At the r2SCAN on HSE06 geometries level, Ba on Hf's site next to C on O's site in monoclinic HfO2 (P21/c) (charge +1, spin 1/2, on the O site with 3 Hf at a mean 2.08 Å, about C1 symmetry, nucleus: Hf with 7 O at 2.01 to 2.25 Å, 3.15 Å from the atom with the most spin) (remark: this charge is never the stable one; the isotropic part lacks core polarization) shows an isotropic component of the ¹⁷⁷Hf hyperfine tensor of 33.6 MHz and a ¹⁷⁷Hf anisotropic hyperfine parameter b (A∥ = a + 2b) of 2.02 MHz.